Calculated properties

PbZrO3(100) with a TiAl(110) overlayer by r2SCAN+rVV10 with HSE06 band edges (remark: this method failed a lab check: a barrier's change between two metals on one substrate) => Schottky barrier height for electrons 1.66 eV, Schottky barrier height for holes 1.87 eV
ScAl3N4(010) [wurtzite (11-20)] with a CoSi2(111) overlayer by r2SCAN+rVV10 with HSE06 band edges (remark: this method failed a lab check: a barrier's change between two metals on one substrate) => Schottky barrier height for electrons 1.87 eV, Schottky barrier height for holes 3.17 eV
MgTe2(100) with a Ni(100) overlayer by r2SCAN+rVV10 with HSE06 band edges (remark: this method failed a lab check: a barrier's change between two metals on one substrate) => Schottky barrier height for electrons 0.601 eV, Schottky barrier height for holes 1.14 eV
Tl(10-10) contact to single-layer MoSSe (Se side down) by r2SCAN+rVV10 with HSE06 band edges (remark: this method failed a lab check: a barrier's change between two contacts, against spectra) => Schottky barrier height for electrons 0.484 eV, Schottky barrier height for holes 1.46 eV
CuAlS2(101) with a Zr(10-11) overlayer by r2SCAN+rVV10 with HSE06 band edges (remark: this method failed a lab check: a barrier's change between two metals on one substrate) => Schottky barrier height for electrons 1.39 eV, Schottky barrier height for holes 1.74 eV
CaCO3(10-11) with an Ag(111) overlayer by r2SCAN+rVV10 with HSE06 band edges (remark: this method failed a lab check: a barrier's change between two metals on one substrate) => Schottky barrier height for electrons 3.60 eV, Schottky barrier height for holes 3.53 eV
TlF(100) with a ScB2(11-20) overlayer by r2SCAN+rVV10 with HSE06 band edges (remark: this method failed a lab check: a barrier's change between two metals on one substrate) => Schottky barrier height for electrons 0.476 eV, Schottky barrier height for holes 3.02 eV
I4/mmm Y2BiO2(001) on R-3c CaCO3(10-14) by r2SCAN+rVV10 with HSE06 band edges (remark: this method failed a lab check: a barrier's change between two metals on one substrate) => Schottky barrier height for electrons 1.45 eV, Schottky barrier height for holes 5.68 eV
film of a-ErScO3 on 4H-SiC by r2SCAN with hybrid band edges (remark: a learned potential made the glass; this method failed a lab check: barrier for electrons; 4f levels left out) => conduction band offset (insulator relative to the semiconductor) 0.0400 eV
Er2O2Se(0001) with a Ti2AlN(0001) overlayer by r2SCAN+rVV10 with HSE06 band edges (remark: this method failed a lab check: a barrier's change between two metals on one substrate; 4f levels left out) => Schottky barrier height for electrons 0.580 eV, Schottky barrier height for holes 2.39 eV
P6422 TaSi2(0001) on P-3m1 PtS2(0001) by r2SCAN+rVV10 with HSE06 band edges (remark: this method failed a lab check: a barrier's change between two metals on one substrate) => Schottky barrier height for electrons 0.664 eV, Schottky barrier height for holes 0.536 eV
Fm-3m Cu(110) on I4/m XeIF7(112), fit 4 by r2SCAN+rVV10 with HSE06 band edges (remark: this method failed a lab check: a barrier's change between two metals on one substrate) => Schottky barrier height for electrons 1.22 eV, Schottky barrier height for holes 3.47 eV